Crystal	Symmetry	Case	Functional	Remark	Result
hexagonal lanthanum(III) oxide	-	Sn replacing La (Sn_{La}), total spin moment of 1 μB in the -2 charge state and 0 μB in the -3 charge state	DD-r2SCAN	one charge is never the lowest (negative U); the same atoms are lower as another defect; the host also self-traps holes; such values missed their lab check	emission linewidth at 0 K for hole capture by the -3 charge state 0.41 eV
baddeleyite-type hafnium dioxide	-	F–In defect pair (F_{O}–In_{Hf}), O site surrounded by 3 Hf atoms averaging 2.08 Å away, m_tot(q = -1) = 1 μB, m_tot(q = -2) = 0 μB	HSE06 hybrid DFT	one charge is never the lowest (negative U); it has rearranged away from the named sites; one vibration describes it poorly; the host also self-traps holes; such values missed their lab check	emission linewidth at 0 K for hole capture by the -2 charge state 0.45 eV
InGaZnO4 (indium gallium zinc oxide)	P2/m, no. 10	Al–vacancy defect pair (Al_{Ga}–V_{Zn}), ordered-cation model, N↑ − N↓ equivalent to 1 μB at q = -1 and 0 μB at q = -2	HISS	one charge is never the lowest (negative U); such values missed their lab check	emission linewidth at 0 K for electron capture by the -1 charge state 0.51 eV
α-aluminium oxide	-	Y–vacancy defect pair (Y_{Al}–V_{O}), total spin moment of 1 μB in the -1 charge state and 0 μB in the -2 charge state	DD-r2SCAN	the spin is unsure; a lower electronic state was found; such values missed their lab check	emission linewidth at 0 K for hole capture by the -2 charge state 0.70 eV